DFT results

r2SCAN meta-GGA predicts that BeB₂O₄ in I-4 has a shear modulus μ of 172 GPa and an elastic modulus (E) of 412 GPa.
r2SCAN meta-GGA gives RuIr₂B₂ in R3m a shear modulus μ of 98.7 GPa and an elastic modulus (E) of 268 GPa.